Computed values

formula; space group; theory; D(E) averaged from about 0.2 eV below to about 0.2 eV above EF [states/eV per atom]
Cu2AgSc2; I4/mmm; SOGGA; 0.598